DFT (r2SCAN) gives Li3MnPdO6 [C2] a ΔEf of -1.58 eV atom⁻¹.
DFT (r2SCAN) gives Li4FeN2 [P-1] a ΔEf of -0.39 eV atom⁻¹.
r²SCAN+rVV10 gives AcZnGeI [R-3m] a ΔEf of -0.95 eV atom⁻¹.
DFT (r2SCAN) predicts that BaCaAg3 [Cmcm] has a ΔEf of -0.28 eV atom⁻¹.
DFT (r2SCAN) gives YSc5In2 [Pbam] a ΔEf of -0.35 eV atom⁻¹.
DFT (r2SCAN) predicts that ZrNbSi [Pnma] has a ΔEf of -0.81 eV atom⁻¹.
r²SCAN+U gives double perovskite Sr2NiIrO6 [P2_1/c] a ΔEf of -2.01 eV atom⁻¹.
r²SCAN+rVV10 gives Sr4SeBr6 [P4_2/nmc] a ΔEf of -2.37 eV atom⁻¹.
DFT (r2SCAN) gives ScTaRh6 [Fm-3m] a ΔEf of -0.66 eV atom⁻¹.
DFT (r2SCAN) predicts that Hf6Cr5Si7 [Pnma] has a ΔEf of -0.60 eV atom⁻¹.
DFT (r2SCAN) gives MoPt2Ag [P4/mmm] a ΔEf of -0.24 eV atom⁻¹.
DFT (r2SCAN) predicts that AlAsO4 [Cmcm] has a ΔEf of -2.14 eV atom⁻¹. In experiments on AlAsO4 (P3121), the formation enthalpy is -1431.1 kJ/mol (298.15 K).